| compound | space group | case | functional | remark | result | lab value |
|---|---|---|---|---|---|---|
| Cu(AsF6)F | Imma | - | r²SCAN | - | density 3.58 g/cm³; energy above competing phases -15 meV/atom; cohesive energy 3.56 eV/atom | - |
| cadmium indium sulfide | Fd-3m, No. 227 | - | r²SCAN | - | density 4.80 g/cm³; energy above competing phases -35 meV/atom; cohesive energy 3.34 eV/atom | density = 4.934 g/cm³ (spinel, X-ray density) |
| lanthanum indium bromide LaInBr4 | Pmc2_1, No. 26 | - | HSE | - | theoretical least direct gap 3.24 eV | - |
| calcium tin oxide | Pnma, No. 62 | - | the RPA on formation and cohesion (on PBEsol's orbitals) | from white Sn | formation energy by the RPA -2.49 eV per atom | - |
| ThIrI | P4/nmm | - | r²SCAN | - | volume 30.6 Å³ per atom | - |
| NH4P | P2_1/c, No. 14 | - | r²SCAN | - | net magnetic moment 0.00 μB per atom | - |
| yttrium iron bromide Y2FeBr2 | P-3m1, No. 164 | non-spin-polarized | r2SCAN+rVV10 | - | density 5.12 g/cm³; cohesive energy 4.11 eV/atom; states at Fermi level 1.216 per eV per atom | - |
| lutetium silver sulfide LuAgS2 | I4_1md, No. 109 | - | r2SCANh | - | formation energy -1.54 eV per atom | - |